crystal & system & method & remark & result \\
\hline
Ge(100)-(2×1), with one H on each dimer atom, after adsorbing 12.5 O per nm² & reaction H2O(g) → O(surface) + H2(g), 1.28 nm² cell & rev-vdW-DF2//r2SCAN+rVV10 & r2SCAN+rVV10 missed its lab check on metals; a rebuilt layer, which a real surface needn't reach & mean reaction energy (from zero up to this coverage) -0.21 eV \\
Mo(100) slab, initially bare, with H surface coverage of 20.2 atoms per square nanometre & reaction H(g) → H(surface), surface unit cell of 0.79 nm² & RPBE//r2SCAN+rVV10 & r2SCAN+rVV10 missed its lab check; r2SCAN+rVV10's magnetism here may be an artefact & mean reaction energy (from zero up to this coverage) -2.76 eV \\
W(100) slab, initially bare, with F surface coverage of 7.5 atoms per square nanometre & reaction HF(g) → F(surface) + 1/2 H2(g), surface unit cell of 0.80 nm² & RPBE//r2SCAN+rVV10 & r2SCAN+rVV10 missed its lab check; r2SCAN+rVV10's magnetism here may be an artefact & mean reaction energy (from zero up to this coverage) -1.62 eV \\
initially bare monoclinic WO3(001), after replacing 2.8 O per nm² by 2 Cl each & reaction O(surface) + 2 HCl(g) → 2 Cl(surface) + H2O(g), 1.08 nm² cell & RPBE//r2SCAN+rVV10 & not checked against measurements & mean reaction energy (from zero up to this coverage) 0.40 eV; mean reaction energy (from 1.8 per nm² up to this coverage) 0.44 eV \\